Simulation summary

Compound, Symmetry, System, Theory, Remark, Result
amorphous In-Zn oxide (In:Zn = 1:5), -, "Zn atom (bonded to 4 O at 1.95 to 2.06 Å), defect-free, quenched sample 5", HSE06 on r2SCAN geometries, such values missed their lab check; a learned potential made the glass, C_Q(⁶⁷Zn) 18.1 MHz
MoP, P-6m2, "O bound to the P vacancy, nearest neighbors of O: 3 Mo", RPBE on rescaled r2SCAN geometries, not checked against measurements, "Eb of interstitial O to the vacancy (no ZPE, Eb > 0 for attraction) 2.62 eV; trapping energy of interstitial oxygen at the vacancy (positive if trapping is favourable, including r2SCAN zero-point energy) 2.64 eV"
gaseous CuCp(CO), -, name: carbonyl(cyclopentadienyl)copper, binary-encounter-Bethe (BEB) theory on G0W0 levels//ωB97X-D3(BJ), not checked against measurements, maximum total electron ionization cross section σ_max 18.2 Å²; incident electron energy at maximum ionization cross section 86 eV
CdTe, -, "In replacing Cd complexed with P replacing Te, charge 0, atom: P with 1 In at 2.51 Å and 3 Cd at 2.55 Å, part of the defect", PBEsol ΔSCF on r2SCAN geometries, "such values missed their lab check, which had only other elements", P 2p BE shift referenced to the phosphorus-on-tellurium defect with charge -1 0.58 eV
NiSi, Pnma, P bound to the Ni vacancy, r2SCAN+rVV10 on rescaled r2SCAN geometries, "not checked against measurements; the lowest interstitial has a host atom off its site, which may take a high barrier to reach; in the undisturbed crystal it would dissolve less, bind to vacancies much more strongly and perhaps move faster", common logarithm of the vacancy content per matrix atom that puts half of the P in P–vacancy complexes at 100 °C -27.4; common logarithm of the vacancy content per matrix atom that puts half of the P in P–vacancy complexes at 400 °C -15.3; common logarithm of the vacancy content per matrix atom that puts half of the P in P–vacancy complexes at 800 °C -9.6
gaseous Rh(Me-amd)(C2H4), -, "name: (N,N'-dimethylacetamidinato)(ethylene)rhodium", G0W0@ωB97X-D3(BJ)//ωB97X-D3(BJ), not checked against measurements, "binding energy of occupied level 19, counted from the highest, with levels of like energy grouped 22.9 eV; binding energy of occupied level 20, counted from the highest, with levels of like energy grouped 23.7 eV; binding energy of occupied level 21, counted from the highest, with levels of like energy grouped 26.5 eV; binding energy of occupied level 22, counted from the highest, with levels of like energy grouped 29.1 eV"
monoclinic ZrO2, -, "Cl replacing O complexed with N replacing O, charge +3, spin 1/2, on the O site with 3 Zr at a mean 2.09 Å and the O site with 3 Zr at a mean 2.09 Å, about C1 symmetry, nucleus: O with 3 Zr at 2.09 to 2.19 Å, 2.68 Å from the atom with the most spin", DD-PBE0 on HSE06 geometries, -, Fermi contact hyperfine coupling a_iso of ¹⁷O -2.38 MHz; ¹⁷O anisotropic HFCC A_aniso (A∥ = A_iso + 2A_aniso) -3.71 MHz; eQV_zz/h at the ¹⁷O nucleus 0.77 MHz; Voronoi spin population of the atom 0.023 electrons
hexagonal La2O3, P-3m1, "Hf on La's site next to Hf on La's site, charge 0, on the O site with 4 La at 2.37 to 2.45 Å, atom: Hf with 6 O at 2.10 to 2.16 Å, part of the defect", PBEsol ΔSCF on r2SCAN geometries, "such values missed their lab check, which had only other elements; the frozen core may make Hf's shifts 10 to 20% too large", Hf 4f BE shift referenced to the hafnium-on-lanthanum defect with charge +1 -0.44 eV
amorphous In-Ga oxide (In:Ga = 1:2), -, "Ga atom (bonded to 4 O; 3.25 Å from the defect) at interstitial H (charge -1; as a hydroxyl; nearest metals Ga at 2.5 Å, In at 2.7 Å, Ga at 3.1 Å, In at 3.2 Å and Ga at 3.2 Å)", r2SCAN meta-GGA, "not checked against measurements; a learned potential made the glass; the structure isn't a minimum in HSE06; metals trap two of the electrons, and in HSE06 such forms are almost never as stable as charge +1; includes a lasting rearrangement of the glass; without the cell's charged background, about 0.2 eV higher per unit of positive charge; with the core hole its sign may differ", "Ga 1s binding energy shift in the initial-state approximation, relative to the Ga mean in the pristine film -0.48 eV; Ga 1s binding energy shift without final-state effects, relative to the same atom in the absence of the defect 0.12 eV"
NbSi2, P6222, "Ni diffusion by exchange with a vacancy, substitutional on the Nb site, paired with V_Nb", optB86b-vdW on r2SCAN geometries, the same calculation in r2SCAN missed its lab check; an upper bound, activation energy for diffusion with a frozen-in vacancy concentration 4.23 eV
"cleavage of H from cyclo[CCHCH2CH2CHCHCHCH]*, yielding cyclo[CCHCH2CHCHCHCHCH]* and H*, on the (101) facet of Al/Cu-terminated θ-CuAl2", -, -, RPBE//rev-vdW-DF2, not checked against measurements, reaction energy for separately adsorbed reactants and products 0.27 eV
P_In point defect near the interface of a coherent In0.5Ga0.5As epilayer on InP(001), -, "in InP, 6.8 Å from interface 1, bonded to 4 P atoms", HSE06 hybrid DFT, one site in one model; shallow levels aren't counted, equilibrium charge state with EF = E_VBM of In0.5Ga0.5As 2 e; most stable defect charge when the Fermi energy is at the bottom of the In0.5Ga0.5As conduction band 1 e
SiH2I adsorbed on Si-terminated tetragonal MoSi2(112) precovered with 3.6 (Cp) per nm², -, 1.65 nm² surface supercell, r2SCAN+rVV10//rev-vdW-DF2, "the same calculation in rev-vdW-DF2 missed its lab check on clean surfaces; the layer rearranges into a higher form than its reference, and a lower one may exist; the search may have missed a lower arrangement of the layer", "reaction energy to form it from the gases SiH4, HI and H2 -0.76 eV"
Sr on Hf's site in a stack of monoclinic HfO2(010) between Mo(110) electrodes with 5.6 more O per nm², -, "2.9 Å from the electrode's outer plane at interface 1, at a site bonded to 7 O, 9.4×10¹³ per cm²", HSE06 hybrid DFT, one site in one model; a hybrid's energy for a metal is a doubtful reference; not checked against measurements, "E_f at the electrode Fermi level, relative to fcc Sr and hcp Hf 1.84 eV"
cyclo[CCCHCHCCHCHCH](ads) → CHCHCCCHCHCCH(ads) on Rh(100), -, -, rev-vdW-DF2, this method missed its lab check, barrier height from the adsorbed reactant to the transition state 0.87 eV
H-Si(110) surface with each top Si atom singly terminated, -, "etch step (*Si)(*SiH)Si(OH)2 + HF(g) → (*Si)SiF(OH)2 + *SiH2 (HF breaking the Si-Si chain bond; once the site has reacted with 1 H2O), 1.25 nm² supercell", r2SCAN+rVV10, "its k-points omit Γ, so the gap may be too wide", HOMO level of the slab before the etch step (E_vac = 0) -5.18 eV; vacuum-referenced lowest unoccupied eigenvalue of the slab prior to the step -3.14 eV
ZnO, -, "N replacing O, charge state +1, 2 unpaired electrons, free-carrier scattering neglected, defect concentration 1 × 10²⁰ cm⁻³", PBEsol (partly with r2SCAN force constants) + T-matrix and Boltzmann transport, "the same calculation in r2SCAN missed its lab check on dopants that give free carriers; the defect's scattering is probably a little low; leaves out scattering by the defect's spin or reorientation; from a small supercell, whose images affect the defect strongly; sensitive to a small gap between the defect's levels", average defect scattering rate of 1.5 THz phonons from the force-constant difference alone 6.3 ns⁻¹; average defect scattering rate of 2 THz phonons from the force-constant difference alone 23 ns⁻¹; average defect scattering rate of 3 THz phonons from the force-constant difference alone 44 ns⁻¹; average defect scattering rate of 4 THz phonons from the force-constant difference alone 39 ns⁻¹
amorphous In-Ga-Zn oxide (In:Ga:Zn = 1:2:1), -, "18 Zn atoms, defect-free, quenched sample 6", HSE06 on r2SCAN geometries, such values missed their lab check; a learned potential made the glass, mean absolute C_Q(⁶⁷Zn) (all sites) 22.2 MHz; mean zinc-67 quadrupolar coupling magnitude C_Q for the 13 atoms with 4 oxygen nearest neighbours 24.6 MHz; mean zinc-67 quadrupolar coupling magnitude C_Q for the 5 atoms with 5 oxygen nearest neighbours 16.0 MHz
t-ZrO2:Nd (P42/nmc) with 6.25% Nd on the cation sublattice and 1.56% charge-compensating V_O on the O sublattice, -, "-2% biaxial strain relative to the polar phase's (111) plane, lowest-energy orientation for this phase, one Zr30Nd2O63 SQS cell", DFT-LDA, the same calculation in r2SCAN+rVV10 missed its lab check, film energy relative to the polar orthorhombic phase (Pca2_1) film -34.3 meV per formula unit
baddeleyite-type HfO2, -, "Ba replacing Hf complexed with W replacing Hf, charge -1, spin 1/2, about C1 symmetry, nucleus: Hf with 7 O at 2.06 to 2.19 Å, 3.24 Å from the atom with the most spin", PBEsol on HSE06 geometries, hardly checked against measurements for such a metal; the isotropic part lacks core polarization, Hf-177 isotropic HFCC 40.8 MHz; dipolar ¹⁷⁷Hf hyperfine coupling constant T (A∥ = a_iso + 2T) 1.45 MHz
Zr-substitutional Co in freestanding ML 1T-ZrS2, -, -, r2SCAN+rVV10 with spin–orbit coupling, such values missed their lab check, trap level Et − Ev (2+/+) -0.33 eV; trap depth Ec − Et (2+/+) 1.82 eV; ε(+2/+1) vs. vacuum -7.09 eV; trap level Et − Ev (+/0) -0.02 eV; trap depth Ec − Et (+/0) 1.51 eV; ε(+1/0) vs. vacuum -6.78 eV
beta-Ga2O3, C2/m, "Ir replacing Ga, charge +2, spin 1, on the Ga site with 6 O at a mean 2.00 Å, about Cs symmetry, nucleus: O with 2 Ga at 1.90 to 2.03 Å and 1 Ir at 1.94 Å, 1.94 Å from the atom with the most spin, mean of 2 alike", HSE06 hybrid DFT, -, spin-up minus spin-down p occupation in the atom's PAW sphere 0.131 electrons
GaF3(01-12) with one added GaF3 unit, -, "reaction Ga* + 3 F* + 2 HI(g) → GaFI2(g) + 2 HF(g) at the added Ga atom (originally bonded to 6 F), 2.01 nm² cell", r2SCAN+rVV10, this method missed its lab check on which materials etch, net reaction energy per atom removed 1.79 eV
interstitial oxygen near the interface between amorphous HfO2 and the underlying amorphous Al2O3, -, "4.9 Å deep in the a-Al2O3 layer measured from interface 1, with bonds to 2 Al and 1 O when charged 0, and to 3 Al when charged -2", HISS, one site in one model; the defect moves or rebonds away from this site; not converged with the cell's size; its depth differs with its charge; the same calculation in HSE06 missed its lab check, defect level (0/-2) above EV of a-HfO2 2.63 eV